amorphous In-Zn mixed oxide with a molar In-to-Zn ratio of 5:1, O atom (neighbours In at 1.99 Å (which has 5 O), In at 2.07 Å (5 O), In at 2.11 Å (5 O)), pristine, quenched model 2, 1 eV broadening, energies calibrated against the measured ZnO peak
functional: LAK with a full core hole on r2SCAN geometries
remark: such values missed their lab check; a learned potential made the glass
onset of the O K-edge absorption (where the cross-section reaches 0.25 Mb): 531.26 eV
centroid of the O K-edge absorption (over 528 to 548 eV): 538.41 eV
peak energy of the O K-edge absorption (1st of 4 peaks): 533.2 eV
peak energy of the O K-edge absorption (2nd of 4 peaks): 537.9 eV
peak energy of the O K-edge absorption (3rd of 4 peaks): 540.2 eV
peak energy of the O K-edge absorption (4th of 4 peaks): 544.8 eV

amorphous In-Ga-Zn-O (In:Ga:Zn = 3:2:1), O atom (neighbours Ga at 1.80 Å (which has 4 O), In at 2.10 Å (5 O), In at 2.16 Å (6 O)), pristine, quenched model 6, 1 eV broadening, energies calibrated against the measured ZnO peak
functional: LAK with a full core hole on r2SCAN geometries
remark: such values missed their lab check; a learned potential made the glass
onset of the O K-edge absorption (where the cross-section reaches 0.25 Mb): 532.13 eV
centroid of the O K-edge absorption (over 528 to 548 eV): 538.29 eV
peak energy of the O K-edge absorption (1st of 2 peaks): 533.9 eV
peak energy of the O K-edge absorption (2nd of 2 peaks): 536.0 eV